gas-phase dissociative electron attachment e⁻ + SiMe2I → SiMeI + CH3⁻ | ωB97M-V//ωB97X-D3(BJ) (remark: not checked against measurements) | thermochemical threshold energy at 0 K: 2.26 eV
diamond (carbon), Znᵢ center, -1 charge state with 1 unpaired e⁻ | PBEsol (remark: from a small supercell, whose images affect the defect strongly) | on-site force constant of Zn (softest direction): 31.9 eV/Å² | on-site force constant of Zn (intermediate direction): 37.1 eV/Å² | on-site force constant of Zn (stiffest direction): 51.2 eV/Å²